Calculated properties

## Pt8Ge (I4/mmm), (100) surface, 4.1 Å film
r2SCAN+SOC results
vacuum work function: 5.14 eV

## tetragonal Sr2Fe2OSe2F2 (I4/mmm), neutral Fe vacancy defect (Vac(Fe)), cell size N_atoms = 36
r²SCAN results
average outward displacement of the defect's nearest neighbors: 0.101 angstrom
max. displacement of host atoms: 0.179 angstrom

## Ba2PdAu6Si (R-3m), (11-20) surface, 9.9 Å film
BEEF-vdW results
remark: doubtful: it includes the strain energy of another functional's geometry
E_surf: 0.57 J m-2

## tetragonal VPd8 (I4/mmm)
r²SCAN results
electronic density of states near the Fermi level (within about 0.4 eV): 0.997 states/eV per atom

## (110)-oriented triclinic La6CN2 surface (P-1), 9.2-Å-thick slab
HSE results
computed band gap: 0.00 eV

## tetragonal ordered PbSe0.5Te0.5 (I41/amd)
optB88-vdW results
mean atomic volume: 32.5 Å³/atom

## (11-20)-oriented trigonal Ru2Co3Ni surface (P3m1), 5.2-Å-thick slab
GGA-PBEsol results
E_surf: 3.05 J m-2

## cubic MgNi2Sb (Fm-3m)
r²SCAN results
ΔHf: -0.20 eV/atom